First-principles data

Si, Ga–In defect pair (Ga_Si–In_Si), net spin 0 μB at charge 0 and 1 μB at charge -1 by r²SCAN (remark: such values missed their lab check) → Franck–Condon shift dFC in charge state 0, from the geometry of charge state -1 0.13 eV, Huang–Rhys factor for lattice relaxation after the charge-state change -1 → 0, evaluated in charge state 0 7.6, effective phonon energy ħΩ in charge state 0, along the 0/-1 configuration coordinate 17 meV, Franck–Condon shift dFC in charge state -1, from the geometry of charge state 0 0.17 eV, Huang–Rhys factor for lattice relaxation after the charge-state change 0 → -1, evaluated in charge state -1 7.9, effective phonon energy ħΩ in charge state -1, along the 0/-1 configuration coordinate 22 meV